DFT-PBEsol predicts that a Mg monomer at a close-packed step on Ta(110) (remark: the same calculation in r2SCAN+rVV10 missed its lab check on metal adatoms) has an adatom binding energy at the foot of the step, relative to the free atom (negative if bound) of -2.558 eV.
RPBE predicts that an Al monomer at a close-packed step on Nb(110) (remark: the same calculation in r2SCAN+rVV10 missed its lab check on metal adatoms; the slab's magnetism may be an artefact) has an adatom binding energy at the foot of the step, relative to the free atom (negative if bound) of -3.973 eV.
RPBE predicts that a Cr monomer at a close-packed step on Au(100) (remark: the same calculation in r2SCAN+rVV10 missed its lab check on metal adatoms) has an adatom binding energy at the foot of the step, relative to the free atom (negative if bound) of -2.647 eV.
RPBE predicts that a Co monomer at a close-packed step on Pd(100) (remark: the same calculation in r2SCAN+rVV10 missed its lab check on metal adatoms; the slab's magnetism may be an artefact) has an adatom binding energy at the foot of the step, relative to the free atom (negative if bound) of -3.839 eV.
DFT-PBEsol predicts that a single Mg atom adsorbed at the B step edge (triangular microfacet) of Ru(0001) (remark: the same calculation in r2SCAN+rVV10 missed its lab check on metal adatoms) has an adatom binding energy at the foot of the step, relative to the free atom (negative if bound) of -3.009 eV.